Computed values

Q: What does rev-vdW-DF2 give for the H adatom on the stepped Ir(211) surface (weakest-bound H at 15.1 atoms/nm² (11/cell), most stable site, others still adsorbed)?
A: The perpendicular height of hydrogen measured from the outermost atoms of the clean surface is 0.31 Å, the distance from the hydrogen atom to its nearest iridium neighbor is 1.77 Å, the nearest-neighbor H–H distance between this atom and the rest of the layer is 2.27 Å and the Bader charge of the hydrogen atom is -0.07 e.

Q: What does rev-vdW-DF2 give for atomic H on the Mo(111) surface (1.9 H atoms/nm², most stable site)?
A: The perpendicular height of hydrogen measured from the outermost atoms of the clean surface is 1.01 Å, the distance from the hydrogen atom to its nearest molybdenum neighbor is 1.88 Å and the Bader charge of the hydrogen atom is -0.43 e.

Q: What does rev-vdW-DF2 give for one hydrogen atom incorporated on the aluminum sublattice in the outermost plane of the aluminum-terminated (100) face of NiAl (H at the side of the vacancy, vacancy formation included) (remark: metastable, as the impurity lies lower away from the site)?
A: The perpendicular height of hydrogen measured from the outermost atoms of the clean surface is -0.37 Å, the H displacement from the ideal lattice site is 1.18 Å, the distance from the hydrogen atom to its nearest nickel neighbor is 1.66 Å, the distance from the hydrogen atom to its nearest aluminum neighbor is 1.94 Å, the Bader charge of the hydrogen atom is -0.36 e and the largest atomic displacement in the host lattice is 0.14 Å.